| crystal | symmetry | case | method | remark | E_form [eV] |
|---|---|---|---|---|---|
| triclinic CrW2TeO12 | P1, #1 | neutral O interstitial, 32-atom simulation cell, with respect to the elemental phases | BEEF-vdW | doubtful: it includes the strain energy of another functional's geometry | 2.13 |
| Cd5ZnS4Se2 | Pmm2 | neutral S vacancy (site 2 of 3), 24-atom cell, from the pure elements | BEEF-vdW | doubtful: it includes the strain energy of another functional's geometry | 2.23 |
| hexagonal Al3IrHf2 | P6_3/mmc, #194 | neutral Al vacancy, 36-atom simulation cell, with respect to the elemental phases | PET-OMAD-S (machine-learned potential) | - | 2.40 |
| tetragonal Zn4AgBa2Ge3 | P-4m2, #115 | neutral Ag vacancy, 40-atom simulation cell, with respect to the elemental phases | optB86b-vdW | doubtful: it includes the strain energy of another functional's geometry | 0.23 |
| trigonal MoZrSeTe3 | P3m1, #156 | neutral Te vacancy (site 3 of 3), 24-atom simulation cell, with respect to the elemental phases | LDA | doubtful: it includes the strain energy of another functional's geometry | 1.56 |
| trigonal Ga4PAs3 | P3m1, #156 | neutral As vacancy (site 1 of 6), 48-atom simulation cell, with respect to the elemental phases | r2SCAN | doubtful | 3.68 |
| Au7Ag3 | P-1 | neutral Ag-on-Au antisite (site 1 of 4), 30-atom cell, Ag-rich | r2SCAN | - | -0.16 |
| rhombohedral ScMg2SbO6 | R3, #146 | neutral Sb-on-Mg antisite defect (site 2 of 2), 40-atom simulation cell, with respect to the elemental phases | HSE06 | doubtful: it includes the strain energy of another functional's geometry | 8.04 |
| tetragonal AgMn3N | P-4m2, #115 | neutral N vacancy, 30-atom simulation cell, with respect to the elemental phases | PBEsol | - | 2.43 |
| rhombohedral Cd2YSbO6 | R3, #146 | neutral Y vacancy, 40-atom simulation cell, with respect to the elemental phases | PBEsol | - | 13.27 |
| monoclinic Sn3GaCuO8 | Cm, #8 | neutral O vacancy (site 2 of 6), 26-atom simulation cell, with respect to the elemental phases | PBEsol | - | 2.80 |
| orthorhombic Al5GaCo6 | Cmmm, #65 | neutral Ga-on-Al antisite defect (site 3 of 3), 36-atom simulation cell, with respect to the elemental phases | HSE06 | doubtful: it includes the strain energy of another functional's geometry | 0.78 |
| Ca3CoIn3Sn2 | P-62m | neutral Ca vacancy, 27-atom cell, from the pure elements | HSE06 | doubtful: it includes the strain energy of another functional's geometry | 1.58 |
| orthorhombic B4N3P | Amm2, #38 | neutral B vacancy (next to 2 N), 64-atom simulation cell, with respect to the elemental phases | MACE-MPA-0 (machine-learned potential) | - | 0.22 |
| α-AlNaH4 | - | neutral Na vacancy, 60-atom simulation cell, with respect to the elemental phases | HSE06 | doubtful: it includes the strain energy of another functional's geometry | 4.68 |
| triclinic Ga4ZnMg3 | P-1, #2 | neutral Ga-on-Mg antisite defect (12-fold site), 32-atom simulation cell, with respect to the elemental phases | PBEsol | - | 0.00 |
| rhombohedral SnGe14Si | R3m, #160 | neutral Ge vacancy (site 4 of 14), 48-atom simulation cell, with respect to the elemental phases | WC | doubtful: it includes the strain energy of another functional's geometry | 1.81 |
| rhombohedral WVNb2C3 | R3m, #160 | neutral vanadium vacancy, 28-atom simulation cell, with respect to the elemental phases | HSE06 | doubtful: it includes the strain energy of another functional's geometry | 4.14 |
| tetragonal AlZnTi2 | P4/mmm, #123 | neutral Ti vacancy, 32-atom simulation cell, with respect to the elemental phases | PBEsol | - | 2.05 |
| YPtSi | Pnma | neutral Pt vacancy, 24-atom cell, from the pure elements | PBEsol | - | 3.25 |
| hexagonal AlTi4SiC2 | P-6m2, #187 | neutral Ti vacancy (site 1 of 2), 32-atom simulation cell, with respect to the elemental phases | HSE06 | doubtful: it includes the strain energy of another functional's geometry | 5.47 |
| V2Ir3Pt3 | P-6m2 | neutral Ir-on-V antisite (site 2 of 2), 24-atom cell, from the pure elements | r2SCAN | - | 2.68 |
| In5P3AsSb | Cm | neutral P vacancy (site 2 of 3), 30-atom cell, from the pure elements | PBEsol | - | 2.19 |
| tetragonal AlZn | P4/nmm, #129 | neutral Zn vacancy, supercell of 32 atoms, under zinc-rich conditions | optB88-vdW | doubtful: it includes the strain energy of another functional's geometry | 0.42 |
| BaPtN | P42/mmc | neutral N vacancy, 24-atom cell, from the pure elements | r2SCAN | - | 2.16 |
| rhombohedral Y8Ge3PS4 | R-3m, #166 | neutral S vacancy (site 1 of 2), 32-atom simulation cell, with respect to the elemental phases | TM | doubtful: it includes the strain energy of another functional's geometry | 4.89 |
| tetragonal Ga2InAg | P4/mmm, #123 | neutral Ga-on-Ag antisite defect, 32-atom simulation cell, with respect to the elemental phases | r²SCAN+D3(BJ) | - | 0.05 |
| YHBrI | - | neutral Br vacancy in a sheet, 36-atom simulation cell, with respect to the elemental phases | r2SCAN | - | 3.92 |
| monoclinic Sr3Li4Si2N6 | C2/m, #12 | neutral interstitial Cu atom, 45-atom simulation cell, with respect to the elemental phases | HSE06 | doubtful: it includes the strain energy of another functional's geometry | 4.51 |
| orthorhombic Au5Pd2Mg | Pbam, #55 | neutral Pd vacancy, 32-atom simulation cell, with respect to the elemental phases | MACE-MPA-0 (machine-learned potential) | - | 1.02 |
| trigonal Cr2NbBa3O9 | P-3m1, #164 | neutral Cr vacancy, 30-atom simulation cell, with respect to the elemental phases | r2SCAN | - | 6.46 |
| Tl2Fe3S4 | C2/m | neutral Tl vacancy, 36-atom cell, from the pure elements | PBEsol | doubtful: the cells may be in different spin or electronic states, so their differences needn't come from the stated change | 0.20 |